When a perovskite SrTiO3/CaTiO3 (110) superlattice (3/1 cation-layer stacking, stress-free) is calculated with DFT (PBEsol) (remark: not checked against measurements), the relative energy ΔE referenced to 0.75 perovskite SrTiO3 and 0.25 perovskite CaTiO3 is 39.7 meV per formula unit.